compound; space group; case; functional; electron effective mass [m_0]
Pd2GeO6; C2/m; two-dimensional structure, 3 monolayers; GGA-PBEsol; 1.07